First-principles data

[DFT (r2SCAN)] LaY5Bi6 (C2/m), (010) surface, 13.4 Å film: surface energy = 1.04 J/m²
[DFT-PBEsol] MgPtIn(100) (I4mm), 15.6 Å thick film: surface energy = 1.26 J/m²
[DFT-PBEsol] Co2Ni2InSb(11-20) (P-6m2), 6.4 Å thick film (remark: not the ground state): surface energy = 1.38 J/m²
[r2SCAN+SOC] ScZr3Cu4(110) (P4/mmm), 4.5 Å thick film (remark: doubtful: it includes the strain energy of another functional's geometry): surface energy = 1.59 J/m²